Task: estimate the r2SCAN result for a F interstitial defect in hexagonal WC [P6̄m2] (lowest-energy site, F coordinated by 3 W and 6 C) (remark: rough, from a coarse k-mesh).
Answer: defect relaxation volume 9.8 Å³

Q: What does LAK on r²SCAN geometries give for a Zn atom (bonded to 5 O; to 6 O without the defect; 3.68 Å from the defect) at interstitial H (charge -1; as H on metal; nearest metals Zn at 1.7 Å, Zn at 1.7 Å, Ga at 2.6 Å, Ga at 3.0 Å and Zn at 3.4 Å) in amorphous ternary oxide containing gallium and zinc in a mole ratio of 1 to 1 (remark: such values missed their lab check; a learned potential made the glass; the structure isn't a minimum in HSE06; usually not the lowest form at this charge)?
A: The QCC C_Q for Zn-67 is -31.7 MHz.